First-principles data

| Crystal | Symmetry | Case | Theory | Remark | Result |
|---|---|---|---|---|---|
| tetragonal zirconium orthosilicate (ZrSiO4) | I4_1/amd, no. 141 | Au replacing Zr (Au_Zr), 1 in 6 | DFT-LDA | doubtful | net spin moment of the cell 0.001 μB; largest spin moment on one atom 0.000 μB |
| trigonal Al8MoNiTa2 | P3m1, no. 156 | - | PET-OMat-S (machine-learned potential) | - | energy of formation -0.24 eV per atom |